DFT results

Fe3PdSb8 in P2/m by r2SCAN => density 8.07 g/cm³, energy above competing phases 58 meV/atom, cohesive energy 3.24 eV/atom, states at Fermi level 0.18 per eV per atom
monoclinic HfO2 by r2SCAN => density 10.14 g/cm³, energy above competing phases -394 meV/atom, cohesive energy 7.85 eV/atom [measured: density = 10.108 g/cm³ (monoclinic, baddeleyite type, 298 K, X-ray density), cohesive energy = 7.81 eV per atom (monoclinic, atomization enthalpy at 298 K, thermochemical cycle)]
Bi8CoIn3Nb4O28 in P2 by r2SCAN => density 7.76 g/cm³, energy above competing phases 19 meV/atom, cohesive energy 5.00 eV/atom
fluorite-type ScH2 in Fm-3m, no spin by r2SCAN => density 2.89 g/cm³, cohesive energy 3.65 eV/atom, states at Fermi level 0.224 per eV per atom [measured: ScH2 (Fm-3m): density = 2.851 g/cm³ (X-ray)]
LuAl7Ta16O48 in Fmmm by r2SCAN => density 8.50 g/cm³, cohesive energy 7.15 eV/atom
La5PSe4 in R-3m by r²SCAN+rVV10 => density 6.17 g/cm³, energy above competing phases 12 meV/atom, cohesive energy 5.75 eV/atom, states at Fermi level 0.58 per eV per atom
Co13Cu2 in P-1 by r2SCAN => density 8.94 g/cm³, energy above competing phases 57 meV/atom, cohesive energy 4.56 eV/atom, states at Fermi level 0.83 per eV per atom
hexagonal ZrO in P-62m by r²SCAN+rVV10 => density 6.97 g/cm³, energy above competing phases -55 meV/atom, cohesive energy 7.39 eV/atom, states at Fermi level 0.02 per eV per atom
ThP in Fm-3m by r2SCAN => density 8.65 g/cm³, cohesive energy 6.40 eV/atom, states at Fermi level 0.60 per eV per atom [measured: density = 8.81 g/cm³ (cubic), cohesive energy = 1270 kJ/mol (heats of formation)]
In8SbAs7 in F-43m by r2SCAN => density 5.53 g/cm³, energy above competing phases 13 meV/atom, cohesive energy 2.97 eV/atom
L12 ScIn3 in Pm-3m by LDA => density 7.63 g/cm³, energy above competing phases -28 meV/atom, states at Fermi level 0.52 per eV per atom
GeTa3Te6 in Pnma by r²SCAN+rVV10 => density 8.64 g/cm³, energy above competing phases 0 meV/atom, cohesive energy 4.84 eV/atom, states at Fermi level 0.36 per eV per atom
ZrNb2Te6 in C2/m, no spin by r²SCAN+D4 => density 6.75 g/cm³, states at Fermi level 0.688 per eV per atom
CoNb8Mo3O32 in P1 by r2SCAN => density 4.35 g/cm³, energy above competing phases 82 meV/atom, cohesive energy 6.13 eV/atom
Mg7In2 in P-31m by r2SCAN => density 3.23 g/cm³, energy above competing phases 49 meV/atom, cohesive energy 1.91 eV/atom, states at Fermi level 0.33 per eV per atom
Zr3Te2S4 in P3m1 by r²SCAN+rVV10 => density 4.76 g/cm³, energy above competing phases 14 meV/atom, cohesive energy 5.45 eV/atom, states at Fermi level 0.12 per eV per atom
CaZn15Si8O32 in P1 by r²SCANh => density 4.16 g/cm³, energy above competing phases 29 meV/atom
Sr2CeMnO6 in P21/c by r2SCAN => density 5.78 g/cm³, energy above competing phases 50 meV/atom, cohesive energy 5.79 eV/atom
Cu2MnTe2 in P2/c by r²SCAN+rVV10 => density 6.92 g/cm³, energy above competing phases 37 meV/atom, cohesive energy 3.58 eV/atom
P4Se4 in P21/c by r²SCAN+rVV10 => density 3.66 g/cm³, energy above competing phases 47 meV/atom, cohesive energy 3.16 eV/atom
Pd2GaTe in P21/c by r2SCAN => density 8.94 g/cm³, energy above competing phases 32 meV/atom, cohesive energy 3.83 eV/atom, states at Fermi level 0.33 per eV per atom
CaSn in Cmcm by r2SCAN => density 4.35 g/cm³, energy above competing phases -44 meV/atom, cohesive energy 3.42 eV/atom, states at Fermi level 0.41 per eV per atom
Heusler LuPd2In in Fm-3m by r2SCAN => density 11.29 g/cm³, energy above competing phases -46 meV/atom, cohesive energy 4.62 eV/atom, states at Fermi level 0.43 per eV per atom
Mg13Ag3 in P-6m2 by r2SCAN => density 3.27 g/cm³, energy above competing phases 28 meV/atom, cohesive energy 2.01 eV/atom, states at Fermi level 0.28 per eV per atom